1. USbS (#129), Ti_{U} defect, 1 in 8: r2SCAN electronic DOS in a window of about ±0.4 eV centered on the Fermi energy 0.724 states/eV per atom, spin polarization near E_F 63.57 %, M_tot per cell 19.98 Bohr magnetons, highest spin magnetic moment among all atomic sites 2.563 Bohr magnetons
2. Ni2AgIn3 (#65), Zn_{Ag} defect, 1 in 6: PBEsol electronic DOS in a window of about ±0.4 eV centered on the Fermi energy 0.448 states/eV per atom
3. Zr5Te6 (#164): optB86b-vdW electronic DOS in a window of about ±0.4 eV centered on the Fermi energy 0.619 states/eV per atom
4. Ta2AlC MAX phase (P63/mmc), Re substituting for Al, 1 in 8: r2SCAN+SOC electronic DOS in a window of about ±0.4 eV centered on the Fermi energy 0.358 states/eV per atom
5. V2CrGaO6 (#146), neutral vanadium self-interstitial, 40-atom cell: PBEsol electronic DOS in a window of about ±0.4 eV centered on the Fermi energy 0.462 states/eV per atom, spin polarization near E_F 80.48 %, M_tot per cell 7 Bohr magnetons, highest spin magnetic moment among all atomic sites 2.030 Bohr magnetons
6. SrAu3Ge (#12), Vac_{Ge}⁰ defect, 30-atom cell: WC electronic DOS in a window of about ±0.4 eV centered on the Fermi energy 0.355 states/eV per atom
7. LaIrSiN (#129): vdW-DF-cx electronic DOS in a window of about ±0.4 eV centered on the Fermi energy 0.334 states/eV per atom
8. Cr4TiSe8 (#164), Bi_{Se} defect (4-fold site), 1 in 16: r2SCAN electronic DOS in a window of about ±0.4 eV centered on the Fermi energy 0.317 states/eV per atom, spin polarization near E_F 27.50 %, M_tot per cell 23.15 Bohr magnetons, highest spin magnetic moment among all atomic sites 3.103 Bohr magnetons
9. Mg3RuZn8 (P3m1), neutral Mg vacancy (next to 4 Mg and 12 Zn), 36-atom cell: r2SCAN+SOC electronic DOS in a window of about ±0.4 eV centered on the Fermi energy 0.255 states/eV per atom
10. Ta4Co3 (#191): LDA electronic DOS in a window of about ±0.4 eV centered on the Fermi energy 1.078 states/eV per atom
11. MgTa3Fe8 (#156), Vac_{Fe}⁰ defect (site 4 of 4), 36-atom cell: TASK electronic DOS in a window of about ±0.4 eV centered on the Fermi energy 0.608 states/eV per atom, spin polarization near E_F -3.47 %, M_tot per cell 43.31 Bohr magnetons, highest spin magnetic moment among all atomic sites 2.482 Bohr magnetons
12. Rh4CuZn3 (#139), Rh_{Cu}⁰ defect, 32-atom cell: r2SCAN electronic DOS in a window of about ±0.4 eV centered on the Fermi energy 0.935 states/eV per atom
13. hexagonal WAl$_{5}$ (No. 182), bismuth substituting for aluminum (site 3 of 3), 1 in 30: SCAN+rVV10 electronic DOS in a window of about ±0.4 eV centered on the Fermi energy 0.230 states/eV per atom
14. TaNbWMo (#35), Vac_{Nb}⁰ defect, 36-atom cell: OFR2 electronic DOS in a window of about ±0.4 eV centered on the Fermi energy 0.761 states/eV per atom
15. Nb2GaC MAX phase (#194), Cl_{C} defect, 1 in 8: HSEsol electronic DOS in a window of about ±0.4 eV centered on the Fermi energy 0.348 states/eV per atom
16. Zr4Ag3AuZn8 (#44): SG4 electronic DOS in a window of about ±0.4 eV centered on the Fermi energy 0.504 states/eV per atom
17. Ni3Ga7 (#229), Ni_{i}⁰ defect, 40-atom cell: SOGGA electronic DOS in a window of about ±0.4 eV centered on the Fermi energy 0.289 states/eV per atom
18. SrZn3Ga9 (#2), Vac_{Ga}⁰ defect (next to 10 Ga, 1 Sr and 3 Zn), 26-atom cell: HSE06 electronic DOS in a window of about ±0.4 eV centered on the Fermi energy 0.310 states/eV per atom
19. Mg8Pd2Sn3 (#65): LDA electronic DOS in a window of about ±0.4 eV centered on the Fermi energy 0.313 states/eV per atom
20. Hf3C2O (#12): r2SCAN electronic DOS in a window of about ±0.4 eV centered on the Fermi energy 0.225 states/eV per atom
21. 2H-NbSe2 (#194), Ge_{Se} defect, 1 in 16: r2SCAN+D3(BJ) (remark: doubtful: the cells may differ in a second way, such as a distortion that only some of them made, so their differences needn't come from the stated change) electronic DOS in a window of about ±0.4 eV centered on the Fermi energy 0.572 states/eV per atom
22. δ-Al3Ni2, Cr_{Al} defect (6-fold site), 1 in 18: HSE06 electronic DOS in a window of about ±0.4 eV centered on the Fermi energy 0.256 states/eV per atom, spin polarization near E_F 10.19 %, M_tot per cell 4.279 Bohr magnetons, highest spin magnetic moment among all atomic sites 3.567 Bohr magnetons
23. Y2SnC (#166), Vac_{Sn}⁰ defect, 28-atom cell: HSE06 electronic DOS in a window of about ±0.4 eV centered on the Fermi energy 0.286 states/eV per atom
24. La2Au6Al (#164), Au_{i}⁰ defect, 27-atom cell: rMS-RPBEl electronic DOS in a window of about ±0.4 eV centered on the Fermi energy 0.467 states/eV per atom
25. Zr3Ti2N5 (#12), W_{Zr} defect (site 1 of 2), 1 in 15: r2SCAN electronic DOS in a window of about ±0.4 eV centered on the Fermi energy 0.377 states/eV per atom
26. CrB-type YSi (#63): HISS electronic DOS in a window of about ±0.4 eV centered on the Fermi energy 0.395 states/eV per atom
27. HfPt5Pb2 (I4/mmm): r2SCAN electronic DOS in a window of about ±0.4 eV centered on the Fermi energy 0.446 states/eV per atom, shear modulus (VRH average) 34.38 GPa, Young's modulus E in the Hill approximation 96.40 GPa, Poisson's ratio (Voigt–Reuss–Hill average) 0.402, isotropic aggregate V_P 3.434 km s⁻¹, polycrystalline transverse sound velocity 1.391 km s⁻¹
28. Ga2BP2Sb (#22): LDA electronic DOS in a window of about ±0.4 eV centered on the Fermi energy 0.166 states/eV per atom
29. cubic perovskite SrFeO3 (#221), Vac_{O}⁰ defect, 35-atom cell: HSE06 electronic DOS in a window of about ±0.4 eV centered on the Fermi energy 0.048 states/eV per atom, spin polarization near E_F 99.74 %, M_tot per cell 30 Bohr magnetons, highest spin magnetic moment among all atomic sites 3.923 Bohr magnetons
30. Sc3GaO (#194), Sn_{Ga} defect, 1 in 6: LDA electronic DOS in a window of about ±0.4 eV centered on the Fermi energy 0.817 states/eV per atom
31. Zr4RuN2 (#63), S_{N} defect, 1 in 8: HSE06 electronic DOS in a window of about ±0.4 eV centered on the Fermi energy 0.358 states/eV per atom
32. Sr4PdZn3 (#25), Au_{Zn} defect (site 3 of 3), 1 in 12: HSE06 electronic DOS in a window of about ±0.4 eV centered on the Fermi energy 0.572 states/eV per atom